Formula	Symmetry	Functional	Solar absorptance α$_s$ (opaque) [%]	T$_{lum}$ (film thickness 10 nm) [%]	Energy width ΔE of the hyperbolic window [eV]	Average interband contribution to Im(ε) in the 800–2500 nm range
SnN2Te2	C2/m	r²SCAN+rVV10	71	51	0.00	1.9
La$_2$Sc$_2$Ge$_2$C	#139	r2SCAN	55	36	0.00	19
Ta$_2$PdS$_6$	#12	r²SCAN+rVV10	66	44	0.00	6.0
Cu2HgGeTe2Se2	C2	r²SCAN+rVV10	64	47	0.00	7.8